Simulation summary

## GaB4P5 (space group Cm)
GFN1-xTB (tight binding) results
minimum optical phonon frequency ω_min at the Γ point (imaginary modes negative): 73.12 cm^-1

## SrCa2F6 (space group P-3m1)
DFT-r2SCAN results
minimum optical phonon frequency ω_min at the Γ point (imaginary modes negative): 97.70 cm^-1

## L12 ZrIr3 (space group Pm-3m), +1% biaxial strain in the (001) plane, other dimensions held
MACE-MPA-0 (machine-learned potential) results
minimum optical phonon frequency ω_min at the Γ point (imaginary modes negative): 92.14 cm^-1

## NaAuBr2 (space group R-3m)
PET-OMat-S (machine-learned potential) results
minimum optical phonon frequency ω_min at the Γ point (imaginary modes negative): -39.30 cm^-1